Simulation summary

Q: What does r²SCAN give for Be_{In}-Si_{In} in ZB InP (charge 0, Cs symmetry, local vibrational mode: the 7th highest of 12 found about its light atoms, mostly of atoms other than the defect's Be and Si, in a phonon gap) (remark: further local modes may be missing; the cell may be too small)?
A: The kinetic energy fraction of the mode localized on a P neighbor at 2.33 Å from the defect Si is 0.22, the kinetic energy fraction of the mode localized on a P neighbor at 2.34 Å from the defect Si is 0.18, the fraction of the mode's kinetic energy on a P atom 2.32 Å from the defect's Si atom (larger fraction of 2 such atoms) is 0.11, the squared amplitude of the normalised mass-weighted eigenvector on a P atom 2.32 Å from the defect Si, smaller of 2 such values is 0.10, the kinetic energy fraction of the mode localized on a P neighbor at 2.31 Å from the defect Be is 0.08 and the fraction of the mode's kinetic energy on a P atom 2.24 Å from the defect's Be atom (larger fraction of 2 such atoms) is 0.07.

Q: What does r²SCAN give for an O atom (bonded to 1 Ga and 2 Zn; 2.47 Å from the defect) at interstitial H (charge -1; as H on metal; nearest metals In at 1.8 Å, Zn at 1.9 Å, Zn at 2.5 Å, Zn at 3.0 Å and Zn at 3.0 Å) in amorphous oxide with a metal composition of In:Ga:Zn = 1:3:6 (remark: not checked against measurements; a learned potential made the glass; usually not the lowest form at this charge; without the cell's charged background, about 0.2 eV higher per unit of positive charge; with the core hole its sign may differ)?
A: The O 1s XPS binding energy shift (initial-state approximation) referenced to the mean of all O sites in the defect-free film is -0.60 eV and the initial-state ΔBE(O 1s) vs. the same atom without the defect is -0.26 eV.

Q: What does r2SCAN+rVV10//rev-vdW-DF2 give for the reaction Co(Me-amd)2* → Co(CH3NC(CH2)NCH3)(Me-amd)* + H* on Si-terminated CoSi2(111) precovered with 6.1 Co per nm² (1.49 nm² cell, Me-amd: N,N'-dimethylacetamidinate) (remark: the same calculation in rev-vdW-DF2 missed its lab check on clean surfaces' barriers; may include the slab's own magnetism; the program warned about an electronic state; the clean surface was searched harder than the layer; may be bound too weakly, as this method favours another spin; it binds differently on the clean surface)?
A: The ΔETS relative to the clean surface (gas-phase reference for both) is 0.38 eV.

Task: estimate the r2SCAN+rVV10//rev-vdW-DF2 result for H atom adsorbed on Mo(321) at a NH precoverage of 12.6 nm⁻² (1.11 nm² surface supercell) (remark: the same calculation in rev-vdW-DF2 missed its lab check on clean surfaces).
Answer: formation energy referenced to gas-phase H2 -0.79 eV and coverage-induced change in adsorption energy from the clean surface (positive if weaker) 0.11 eV

Q: What does r2SCAN on PBEsol geometries give for In solute substituting for Pt at the edge dislocation with Burgers vector 1/2⟨110⟩ in Pt (Fm-3m) (1/2⟨110⟩(111) slip system, dislocation line along ⟨112⟩, one defect every 9.6 Å along the dislocation) (remark: this method missed its lab check in other metals)?
A: The defect–dislocation binding energy, positive for attraction is 0.46 eV.

Q: What does r2SCAN+rVV10 give for the reaction Si-Si + H2 → Si-H + H-Si of one molecule with one Si-Si bond in amorphous SiO_x (x = 1.75) in a supercell of composition Si40O70 (at one 2.33 Å bond picked for a low transition state and as typical, with the attacked Si bonded to 3 O and 1 Si, and the leaving Si to 2 O and 2 Si at angles of 103°, 113° and 114° to the bond, in the product) (remark: the glass is a bond-switching model)?
A: The Si···Si separation between the attacked centre and the departing atom is 3.13 Å, the Si···H separation of the attacked centre and the guest molecule's attacking atom is 1.47 Å, the distance d(H–H) between the molecule's attacking atom and the atom being transferred is 2.14 Å and the interatomic distance between the departing Si and the migrating H is 1.47 Å.

Task: estimate the rev-vdW-DF2 result for the elementary step CH3CCH* → CH3CC* + H* on D0₂₃-type ZrAl3(110) with Al termination.
Answer: r(C···H) of the scissile bond in the transition structure 1.58 Å, transition-state imaginary-mode wavenumber with immobile slab atoms, sign dropped 957 1/cm, net Bader charge on the adsorbate in the activated complex -2.00 e and change in forward activation energy on including zero-point energy -0.17 eV

Task: estimate the PBEsol on HSE06 geometries result for La_{Zr}-N_{O} in ordered Hf0.5Zr0.5O2 (Pc) (polar orthorhombic phase, Hf and Zr in alternate (001) planes, charge +1, spin 1/2, on the O site with 2 Hf and 2 Zr at a mean 2.19 Å, about C1 symmetry, nucleus: Zr with 6 O at 1.97 to 2.25 Å and 1 N at 2.17 Å, 2.17 Å from the atom with the most spin) (remark: the sign means little, as η is near 1).
Answer: e²qQ/h (⁹¹Zr) 41.3 MHz

Task: estimate the r²SCAN result for oxygen vacancy (V_O) close to the interface between amorphous La2O3 and amorphous HfO2 (2.2 Å deep in the a-HfO2 layer measured from interface 2, bonded to 4 Hf) (remark: one site in one model; shallow levels aren't counted; the defect moves or rebonds away from this site; a lower structure may be missing).
Answer: equilibrium trap charge state with EF at Ev of a-La2O3 2 e and charge state of lowest formation energy at the conduction band minimum of amorphous La2O3 -2 e

Task: estimate the r2SCAN+rVV10 result for Co(CO)3(NO)(ads) on bare monoclinic-phase HfO2(-111) (molecular adsorption, coverage 0.76 nm⁻²).
Answer: net QTAIM charge of the adsorbate -0.18 e and shift in the local vacuum level above the surface upon adsorption 0.43 eV

Task: estimate the RPBE//rev-vdW-DF2 result for the reaction 13 Al(CH3CH(CH2)CH3)3(g) + 2 IrF6(g) → Ir2Al9(s) + 4 AlF3(g) + 39 CH3C(CH2)CH3(g) + 39/2 H2(g) (remark: this method missed its lab check, putting depositions too far uphill).
Answer: reaction energy without zero-point or thermal corrections -13.70 eV, Gibbs reaction energy at 200 °C, all gases at 1 bar each -52.82 eV, Gibbs reaction energy at 300 °C, all gases at 1 bar each -59.78 eV and Gibbs reaction energy at 400 °C, all gases at 1 bar each -66.76 eV

Task: estimate the ωB97X-D3(BJ) result for the transition state of the gas-phase ligand exchange Ti(CH3)2Cp2 + AlCl3 → Ti(CH3)Cp2Cl + Al(CH3)Cl2 (along the singlet reaction coordinate).
Answer: Al-C distance (forming bond) 1.96 Å and BO_Mayer(Al–C) of the forming bond 0.94

Task: estimate the r2SCAN+rVV10 result for the band of the Si-O stretch of O bonded to Ga and Si (one mode per cell) at the reacting site after the step O-H* + Si2Cl6 → O-Si(SiCl3)Cl2* + HCl (SiCl3 = trichlorosilyl) on amorphous InGaZnO4 with 6.9 OH per nm² (1.2 nm² cell) (remark: one small patch, and a learned potential made the glass; the product may have lower forms).
Answer: average interatomic distance in the bonds that stretch 1.589 Å and Cartesian force constant of the bonded pair projected onto the bond axis 33.6 eV/Å²

Q: What does PBEsol on HSE06 geometries give for B on Si's site next to O on N's site in Si2N2O (Cmc21) (charge +1, spin 1/2, about C1 symmetry, nucleus: Si with 1 O at 1.61 Å and 3 N at 1.70 to 1.84 Å, 1.84 Å from the atom with the most spin)?
A: The spin-up minus spin-down electron count in the atom's Voronoi cell is -0.004 electrons.

Q: What does r²SCAN give for the substitutional-interstitial Ti-C pair (Ti on the Al site) in AlRu (Pm-3m) (CsCl-type structure, 108-site supercell, separation 3.39 Å, 2 shared host neighbours, C with 2 Al and 4 Ru neighbours)?
A: The change in relaxation volume upon pair formation is 0.0 Å^3, the maximum host-atom displacement is 0.44 Å, the QTAIM atomic charge q(Ti) is 1.47 e, the minimum Ti-Ru distance is 2.57 Å, the displacement of Ti from the ideal lattice site is 0.05 Å and the QTAIM atomic charge q(C) is -1.54 e.

Task: estimate the RPBE on r2SCAN geometries result for Mo_{Si} in Ni2Si (Pnma) (chemical potentials bounded by the elemental phases or spontaneous vacancy formation, competing compounds not considered) (remark: not checked against measurements).
Answer: dissolution energy of Mo from bulk Mo (Ni-rich) 1.15 eV and dissolution energy of Mo from bulk Mo (Si-rich) 2.69 eV